First-principles data

CH₂CH adsorbed on the Ru(0001) surface precovered with 9.8 × 10^14 CH/cm² (surface cell area 1.02 nm²) was studied in rev-vdW-DF2, where its adsorbate net charge from Bader charge analysis equals -0.37 e, its change in surface work function after adsorption equals -0.16 eV and its maximum harmonic vibrational wavenumber of the adsorbate equals 3118 cm^-1.